compound  space group  case  functional  remark  result
Sr-doped polar orthorhombic HfO₂ (Pca2₁) with Sr on 6.25% of cation sites and charge-compensating vacancies on 3.12% of O sites  -  polar-phase (001) in-plane lattice, ε∥ = -2%, this phase in its lowest-energy epitaxial orientation, single quasirandom Hf₃₀Sr₂O₆₂ supercell  r²SCAN+rVV10  not checked against measurements  calculated bandgap (counting any defect levels) 4.13 eV
reaction ZrHCpCl2* + H* → ZrCpCl2* + H2* on Al-terminated D023-ZrAl3(110)  -  -  RPBE//rev-vdW-DF2  this method puts whole depositions too far uphill  reaction energy at infinite separation of the adsorbed species 0.51 eV
one Ga atom on free-standing monolayer 1H-WS2 with O in place of one S of the upper face  -  where it lands from above  r²SCAN+rVV10  -  q_Bader(Ga) 0.77 e; shortest gallium–oxygen distance 2.06 Å; shortest gallium–tungsten distance 3.25 Å
MoI₄ + BCl₃ → MoClI₃ + BCl₂I (gas-phase ligand exchange)  -  -  transition-state theory with Eckart tunneling on ωB97M-V//ωB97X-D3(BJ)  not checked against measurements  common logarithm of the high-pressure limiting rate coefficient in cm³ molecule⁻¹ s⁻¹ at 100 °C -19.7; common logarithm of the high-pressure limiting rate coefficient in cm³ molecule⁻¹ s⁻¹ at 200 °C -18.5; common logarithm of the high-pressure limiting rate coefficient in cm³ molecule⁻¹ s⁻¹ at 300 °C -17.8; common logarithm of the high-pressure limiting rate coefficient in cm³ molecule⁻¹ s⁻¹ at 400 °C -17.2
4H-SiC  P6₃mc, hexagonal  As substitutional on Si next to a B substitutional on C (AsSi–BC), 4H polytype, charge +1, spin 1/2, on the quasi-cubic site of C and the quasi-cubic site of Si, about C1 symmetry, nucleus: Si with 3 C at 1.88 to 1.89 Å and 1 B at 1.93 Å, 1.93 Å from the atom with the most spin  DD-PBE0 on HSE06 geometries  probably depends on the cell's size; the isotropic part lacks core polarization  ²⁹Si isotropic hyperfine coupling constant 16.2 MHz; anisotropic part b of the silicon-29 hyperfine interaction (where A∥ = a + 2b) 0.32 MHz
Co(CO)₃(NO) on clean monoclinic ZrO₂(1̄11)  -  adsorbed as the whole molecule, 0.75 per square nanometre  r²SCAN+rVV10  -  adsorption-induced deformation energy of the surface 1.77 eV; E(adsorbate in adsorbed geometry) − E(relaxed free adsorbate) 1.84 eV; interaction energy between the distorted adsorbate and distorted surface -5.00 eV; nonlocal dispersion component of E_ads -0.52 eV
a-InGaZnO (In:Ga:Zn = 2:1:3)  -  Zn atom (bonded to 4 O; 2.50 Å from the defect) at interstitial H (charge +1; as a hydroxyl; nearest metals Zn at 2.5 Å, Zn at 2.5 Å, Zn at 2.6 Å, In at 2.7 Å and In at 3.2 Å)  LAK on r²SCAN geometries  such values missed their lab check; a learned potential made the glass; includes a lasting rearrangement of the glass  ⁶⁷Zn quadrupolar coupling constant C_Q 24.9 MHz
hydroxylated monoclinic HfO2(-111), with 2.3 terminal OH and 2.3 bridging OH per nm²  -  reacted SiMeCl3 (split into CH3Cl2Si (on Hf and O) and Cl (on Hf)), coverage 0.76 per nm²  r²SCAN on r²SCAN+rVV10 geometries  other products may be lower  adsorbate-induced vacuum level shift relative to the adsorbate-free surface 0.05 eV
diamond-cubic Ge  -  interstitial vanadium atom, at the measured lattice, charge +2, spin 3/2, about Td symmetry, nucleus: V with 10 Ge at 2.58 to 2.86 Å, part of the defect and with the most spin  PBEsol on HSE06 geometries  transition-metal guests' couplings missed their lab check; the orbital term is left out, and may be large  ⁵¹V isotropic HFCC -58.2 MHz; A_dip(⁵¹V) (A∥ = A_iso + 2A_dip) 0.00 MHz
diffusion of the pair of substitutional Ta and a vacancy on Ti sites in bulk C54 TiSi2  -  -  r²SCAN  not checked against measurements  Em 5.08 eV
zinc-blende GaAs  F-43m  Te on As's site next to interstitial H, charge 0, C3v symmetry, local vibrational mode: the highest of 2, mainly a stretch of Ga-H  r²SCAN  -  Δω_harm (H→D at the defect) -492.7 cm^-1; H/D wavenumber ratio in the harmonic approximation on deuteration of the defect 1.407
the reaction CH3CHCH2* → CH2CHCH2* + H* on Si-terminated PtSi(011) (axes b < a < c) precovered with 15.8 Si per nm²  -  1.58 nm² cell  RPBE//rev-vdW-DF2  not checked against measurements; the surface itself rearranges; the layer rearranges into a lower form than its reference; an adsorbed state may be short-lived; the search may have missed a lower arrangement of the layer  reaction energy at infinite separation of the adsorbed species 0.38 eV
reaction O₂* → 2 O* on Rh(111) precovered with 1.3 hfac per nm²  -  1.57 nm² cell, hfac: hexafluoroacetylacetonate  r²SCAN+rVV10//rev-vdW-DF2  not checked against measurements; the slab's lower magnetic state isn't used  reaction energy at infinite separation of the adsorbed species -2.80 eV
a-InGaZnO (In:Ga:Zn = 3:2:1)  -  O atom (bonded to 1 Ga and 2 Zn; 3.32 Å from the defect) at an O vacancy (charge 0; the missing O was bonded to 2 In, 1 Ga and 1 Zn; nearest metals Ga at 1.5 Å, In at 2.1 Å, In at 2.6 Å, Zn at 2.9 Å and Zn at 3.0 Å)  r²SCAN  such values missed their lab check; a learned potential made the glass  ¹⁷O quadrupole coupling constant (C_Q) 5.02 MHz; ηQ 0.43
rutile GeO₂  P4₂/mnm, tetragonal  Ga substitutional on Ge next to a Si substitutional on Ge (GaGe–SiGe), charge +1, spin 1, about Cs symmetry, nucleus: Si with 6 O at 1.73 to 1.85 Å, part of the defect, 4.62 Å from the atom with the most spin  HSE06  the isotropic part lacks core polarization  smallest-magnitude principal value of the ²⁹Si hyperfine tensor 9.37 MHz; ²⁹Si hyperfine parameter A2 (principal values ordered by magnitude) 10.2 MHz; ²⁹Si principal hyperfine coupling constant of largest magnitude 10.4 MHz
gaseous Nb(O)H(OiPr)2  -  name: hydridodiisopropoxooxoniobium  ωB97X-D3(BJ)  -  minimum Nb–O distance between central atom and ligand 1.698 Å; maximum Nb–O distance (central atom to ligand) 1.876 Å; center–ligand internuclear distance R(Nb–H) 1.788 Å; smallest ∠(H–Nb–O) 106 degrees; largest angle subtended at Nb by H and O 109 degrees; minimum O-Nb-O angle 110 degrees